Simulation summary

Calculations on α-GeTe (space group R3m) (start: r²SCAN) with derived from G0W0@r2SCAN yield a computed mismatch between the G0W0 gap and 0.8 eV of 0.04 eV.
Calculations on KGa3 (space group I-4m2) with derived from G0W0@r2SCAN yield a computed mismatch between the G0W0 gap and 0.8 eV of 0.18 eV.
With derived from G0W0@r2SCAN, we obtain for RbGa3 (space group I-4m2) (start: r²SCAN) a computed mismatch between the G0W0 gap and 0.8 eV of 0.27 eV.
With derived from G0W0@r2SCAN, we obtain for K2Zn3SiAs4 (space group C222) a computed mismatch between the G0W0 gap and 0.8 eV of 0.42 eV.
Calculations on Sb2TeSe2 (space group R3m) with derived from G0W0@r2SCAN yield a computed mismatch between the G0W0 gap and 0.8 eV of 0.48 eV.